manganese cobalt boride (Mn2Co21B6) (Fm-3m, no. 225), +1.5% biaxial (001) strain at constant perpendicular cell length by r2SCAN → density of states within about 0.4 eV of the Fermi level 0.968 states/eV per atom, spin polarisation near the Fermi level -57.75 %, largest spin moment on one atom 3.602 μB